Simulation summary

We ran transition-state theory on HSE06-D3(BJ)//r2SCAN+rVV10 on MoCl5 adsorbed on a full inhibitor layer of butanethiol (bound by BuSH + F* → C4H9S* + HF; 4.2 per nm²), less one molecule per cell, on amorphous HfO2 with 6.7 F per nm² (1.19 nm² cell, gas at 10 Pa) (remark: not checked against measurements; one patch of a glass that a learned potential made; the slab has a lower form; with estimated vibrations) and found that its log10 of the equilibrium site occupancy (fraction of sites) by the intact molecule at 400 °C, neglecting reactions is -6.2.